RPBE//r²SCAN+rVV10 gives the reaction O-H* + O-SiH2(NEt2)* → (O)2SiH2* + HNEt2 (later ligand exchange; following O-H* + SiH2(NEt2)2 → O-SiH2(NEt2)* + HNEt2; the grafted Si is bonded to one O of the surface) on OH/H-terminated Si(100)-(2×1) (one of each per dimer, all OH on the same side of the dimer row) (periodic cell with a 1.18 nm² cross section) (remark: not checked against measurements; may be largely strain) an E(separated products) − E(initial state) of -0.51 eV, a surface reaction energy before desorption of the gaseous product of -0.29 eV and an energy of desorption of the volatile reaction product of -0.22 eV.
r²SCAN+rVV10//rev-vdW-DF2 predicts that CH<sub>2</sub>CH<sub>2</sub>OH adsorbed on Mo(110) already carrying 1.8 CH<sub>2</sub>CHCHCH<sub>2</sub> adsorbates per square nanometre (simulation cell of 1.12 nm² in the surface plane) (remark: the same calculation in rev-vdW-DF2 missed its lab check on clean surfaces; the layer has a lower arrangement that the search missed) has a ΔE<sub>form</sub> with CH<sub>4</sub>, H<sub>2</sub>O and H<sub>2</sub> gases as the energy reference of 1.12 eV and an adsorption energy penalty vs. the clean surface (positive = weaker binding) of 0.21 eV.